Q: What does r2SCAN give for fluorite CoSi₂ Σ9 (221)[11̄0] symmetric tilt grain boundary with Cu replacing Si (solute coverage 0.79 atoms/nm²) (remark: not checked against measurements)?
A: The segregation energy from the same sort of site in bulk CoSi2 (negative if bound) (most stable site) is -0.61 eV.